First-principles data

At the DFT-HSE06 level, the Ag_Mg⁰ defect (next to 4 Ag, 7 Mg and 3 Rh) in intermetallic Mg6RhAg2 (P-3m1, trigonal) (36-atom cell, chemical potentials of the pure elements) (remark: doubtful: it includes the strain energy of another functional's geometry) shows an E_f of 0.73 eV.